First-principles data

[r2SCAN] WNi (space group P4/mmm): density of states N(E) averaged over approximately EF ± 0.2 eV = 0.862 states/eV per atom